DFT results

compound	space group	system	theory	result
YScIn2N4	Pmm2	+1.6% strain along [100], no Poisson relaxation	PET-OMat-S (machine-learned potential)	total energy per atom referenced to zero strain 3.356 meV/atom; applied uniaxial stress (σ > 0 for tension) 5.051 GPa
orthorhombic perovskite sodium zinc fluoride	-	(001) plane strained biaxially by +3%, remaining dimensions unchanged	GGA-PBEsol	total energy per atom referenced to zero strain 9.969 meV/atom; mean in-plane stress (negative in compression) 4.682 GPa
BaSrHf2O6	Cmmm	[100] axis strained uniaxially by -0.75%	MACE-MPA-0 (machine-learned potential)	total energy per atom referenced to zero strain 0.620 meV/atom; applied uniaxial stress (σ > 0 for tension) -1.828 GPa
La3NbO7	Cmcm	+2% (001) biaxial strain	GGA-PBE	total energy per atom referenced to zero strain 8.140 meV/atom; mean in-plane stress (negative in compression) 4.311 GPa
Ga2Al3P2As3	R3m	[1-100] axis strained uniaxially by +3%	GFN1-xTB (tight binding)	total energy per atom referenced to zero strain 5.345 meV/atom; applied uniaxial stress (σ > 0 for tension) 2.574 GPa
Sr3Ti2SnO9	P4/mmm	-1.2% uniaxial strain along [100]	GGA-PBE	total energy per atom referenced to zero strain 1.625 meV/atom; applied uniaxial stress (σ > 0 for tension) -3.232 GPa
hexagonal nickel selenide	P63/mmc	-2% (0001) biaxial strain	PET-OMat-S (machine-learned potential)	total energy per atom referenced to zero strain 6.146 meV/atom; mean in-plane stress (negative in compression) -3.205 GPa
antimony selenide	Pnma	-2% (100) biaxial strain	PET-OMAD-S+D3(BJ) (machine-learned potential)	total energy per atom referenced to zero strain 5.793 meV/atom; mean in-plane stress (negative in compression) -1.930 GPa
Na2TaNbO6	R3	(0001) plane strained biaxially by +3%, remaining dimensions unchanged	GGA-PBE	total energy per atom referenced to zero strain 16.67 meV/atom; mean in-plane stress (negative in compression) 6.612 GPa
ScSn3Si4	Pm-3m	+1.5% biaxial strain in the (001) plane	GFN1-xTB (tight binding)	total energy per atom referenced to zero strain 7.560 meV/atom; mean in-plane stress (negative in compression) 4.139 GPa
wurtzite gallium phosphide	P63mc	(0001) plane strained biaxially by +1.5%, remaining dimensions unchanged	PBE+D3	total energy per atom referenced to zero strain 5.866 meV/atom; mean in-plane stress (negative in compression) 2.896 GPa
TiZr2S6	-	sheet, uniaxially strained in-plane by -2.4%, normal to a shortest lattice vector	GGA-PBEsol	total energy per atom referenced to zero strain 5.213 meV/atom; uniaxial stress as force per unit width (positive for tension) -1.911 N/m
InAlGa2O6	Cm	+1.2% uniaxial strain along [100]	r²SCAN	total energy per atom referenced to zero strain 2.477 meV/atom; applied uniaxial stress (σ > 0 for tension) 0.948 GPa
In3AlSb2As2	C2	-0.8% (100) biaxial strain	r²SCAN	total energy per atom referenced to zero strain 0.949 meV/atom; mean in-plane stress (negative in compression) -0.630 GPa
α-silicon nitride	P31c	+1% (0001) biaxial strain	GFN1-xTB (tight binding)	total energy per atom referenced to zero strain 2.475 meV/atom; mean in-plane stress (negative in compression) 3.476 GPa
tetragonal zinc fluoride	-	+2.4% (001) biaxial strain	PET-OMAD-S (machine-learned potential)	total energy per atom referenced to zero strain 5.060 meV/atom; mean in-plane stress (negative in compression) 2.799 GPa